DFT results

Formula  Symmetry  Case  Functional  Remark  Result
MoWNb2Si8  Cmm2  neutral interstitial hydrogen, 36-atom cell  WC  -  DOS within ~0.4 eV of EF 0.255 states/eV per atom
TiS  P63/mmc  P substituting for S, 1 in 18  SCAN+rVV10  -  DOS within ~0.4 eV of EF 0.608 states/eV per atom
Al2Cu2PtRhTi2  P-4m2  neutral missing platinum atom, 32-atom cell  DFT (r2SCAN)  -  DOS within ~0.4 eV of EF 0.590 states/eV per atom
Sn2Ge3C  P3m1  carbon-site nitrogen, 1 in 4  DFT-PBEsol  -  DOS within ~0.4 eV of EF 0.189 states/eV per atom
InHf3  P6_3/mmc  -  DFT-PBEsol  -  DOS within ~0.4 eV of EF 0.856 states/eV per atom; Hill-averaged shear modulus GH 54.93 GPa; VRH-averaged elastic modulus E 142.1 GPa; elastic constant C11 183.1 GPa; elastic constant C12 86.27 GPa; elastic constant C13 68.12 GPa
ZnNb4Ti4  I4/mmm  neutral zinc-on-niobium antisite defect, 27-atom cell  r2SCAN+D3(BJ)  -  DOS within ~0.4 eV of EF 1.093 states/eV per atom
Al2Ni2PtRu  P4mm  neutral aluminum-on-nickel antisite defect (13-fold site), 24-atom cell  DFT (r2SCAN)  -  DOS within ~0.4 eV of EF 0.736 states/eV per atom
W2TaTi2N5  P3m1  -  optPBE-vdW  -  DOS within ~0.4 eV of EF 0.439 states/eV per atom
Cu  C2/m  substitutional platinum atom (site 1 of 2), 1 in 27  hybrid DFT (HSE06)  -  DOS within ~0.4 eV of EF 0.203 states/eV per atom
AgPd14Hf  P4/mmm  -  AM05  -  DOS within ~0.4 eV of EF 1.159 states/eV per atom
1T-TaS2  -  sulfur-site oxygen, 12.5% O  SCAN+rVV10  -  DOS within ~0.4 eV of EF 0.437 states/eV per atom
Ir5CrMo2  Amm2  neutral molybdenum-on-iridium antisite defect (site 2 of 3), 32-atom cell  r2SCAN+rVV10  -  DOS within ~0.4 eV of EF 0.691 states/eV per atom
InAgCa2  Fm-3m  silver-site platinum, 1 in 8  DFT (r2SCAN)  -  DOS within ~0.4 eV of EF 0.589 states/eV per atom
BiSn3Ag4Ba2  P-4m2  tin-site indium (4-fold site), 1 in 12  r2SCAN+SOC  -  DOS within ~0.4 eV of EF 0.437 states/eV per atom
NbWS4  P-6m2  neutral missing niobium atom, 24-atom cell  r2SCAN+D3(BJ)  -  DOS within ~0.4 eV of EF 0.267 states/eV per atom
InIrO4  P2/c  -  DFT-PBEsol  -  DOS within ~0.4 eV of EF 0.711 states/eV per atom
RuRhCoAl3  P3m1  Fe substituting for Al (next to 6 Al, 3 Co, 2 Rh and 3 Ru), 1 in 18  r2SCAN+rVV10  doubtful  DOS within ~0.4 eV of EF 0.228 states/eV per atom; spin polarisation of the electronic states near the Fermi level 1.77 %; total magnetic moment per cell 4.23 μB; highest spin moment of any atom 3.234 μB
FeMnBaP2  I-4m2  phosphorus-site chlorine, 1 in 10  DFT (r2SCAN)  doubtful  DOS within ~0.4 eV of EF 0.497 states/eV per atom; spin polarisation of the electronic states near the Fermi level 32.69 %; total magnetic moment per cell 6.512 μB; highest spin moment of any atom 3.837 μB
Sc4SnBiN2  P-6m2  neutral Sc-on-Bi antisite, 32-atom cell  r2SCAN+SOC  -  DOS within ~0.4 eV of EF 0.501 states/eV per atom
Ni7Co5Fe4  P2/m  -  HISS  -  DOS within ~0.4 eV of EF 0.230 states/eV per atom; spin polarisation of the electronic states near the Fermi level -11.67 %; highest spin moment of any atom 3.480 μB
Al2Cu3CoTi2  Pm  aluminum-site indium (5-fold site), 25% In  DFT (r2SCAN)  -  DOS within ~0.4 eV of EF 0.649 states/eV per atom
ZrSc3Sb2  P-4m2  -  MVS  -  DOS within ~0.4 eV of EF 0.764 states/eV per atom
Al3Ru6Nb2Ti  C2/m  -  DFT-PBEsol  -  DOS within ~0.4 eV of EF 0.475 states/eV per atom
Hf2GaC  R3m  Ge substituting for Ga, 1 in 7  BEEF-vdW  -  DOS within ~0.4 eV of EF 0.339 states/eV per atom
Ti4PbZnN2  P-6m2  -  DFT (r2SCAN)  -  DOS within ~0.4 eV of EF 0.558 states/eV per atom
Co4SiGe3  Cm  -  DFT-PBEsol  -  DOS within ~0.4 eV of EF 0.672 states/eV per atom; mixing energy relative to CoGe and CoSi in the C2/m structure 17.96 meV per atom
AuYCaGe  F-43m  germanium-site aluminum, 1 in 8  hybrid DFT (HSE06)  -  DOS within ~0.4 eV of EF 0.250 states/eV per atom
Pt12W  Im-3  -  BLYP  -  DOS within ~0.4 eV of EF 1.088 states/eV per atom
Pt2SSe2Te  Pm  neutral missing selenium atom (site 1 of 4), 24-atom cell  DFT (r2SCAN)  -  DOS within ~0.4 eV of EF 0.296 states/eV per atom
Au3NbZr4  P4/mmm  niobium-site tungsten, 1 in 4  vdW-DF2  -  DOS within ~0.4 eV of EF 1.108 states/eV per atom
A15 Mo3Si  Pm-3n  Na substituting for Mo, 1 in 24  hybrid DFT (HSE06)  -  DOS within ~0.4 eV of EF 0.380 states/eV per atom
TiFeCoSn  F-43m  neutral Sn-on-Co antisite, 32-atom cell  AM05  -  DOS within ~0.4 eV of EF 0.644 states/eV per atom; spin polarisation of the electronic states near the Fermi level 33.87 %; total magnetic moment per cell 9 μB; highest spin moment of any atom 1.080 μB